Task: estimate the ωB97M-V//r2SCAN+rVV10 result for the reaction Al* + 3 F* + 2 NMe3(g) → Al vacancy + AlF3(NMe3)2(g) at a top Al atom (originally bonded to 5 F) on 5-coordinate surface site on α-AlF3(01-12) (1.92 nm² supercell) (remark: not checked against measurements).
Answer: energy change of the overall reaction per etched atom 2.35 eV

Task: estimate the HSE06-D3(BJ)//r2SCAN+rVV10 result for the reaction Al* + 3 F* + 2 NH3(g) → Al vacancy + AlF3(NH3)2(g) at a top Al atom (originally bonded to 3 F and 3 O) on fluorinated α-Al2O3(0001), with 10.2 F per nm² (in a rebuilt form of the surface, 1.37 nm² cell) (remark: not checked against measurements; the starting site has a lower form; the surface has many rebuilt forms, and lower ones may exist).
Answer: energy change of the overall reaction per etched atom 1.82 eV